DFT results

With r2SCAN+D3(BJ)-ATM, we obtain for iodine at the tellurium position in kawazulite (Bi<sub>2</sub>Te<sub>2</sub>Se) (1 out of 14) an energy of substitution of 0.09 eV.